## CuI in F-43m
r²SCAN results
r2SCAN electronic dielectric constant: 5.71
observed: CuI (zincblende, F-43m): electronic permittivity 5.5

## In(HCO₂)₂(OH) in I4̄2d
r²SCAN results
r2SCAN electronic dielectric constant: 2.61

## lithium tungsten oxide in I4̄2d
r²SCAN results
r2SCAN electronic dielectric constant: 2.80

## 2H-tungsten disulphide in P6₃/mmc
r²SCAN results
r2SCAN electronic dielectric constant: 10.65
observed: WS2 (3R, R3m): electronic permittivity 6.8 (along c, 77 K, derived from reflectance at 0.83 um, liquid-nitrogen temperature)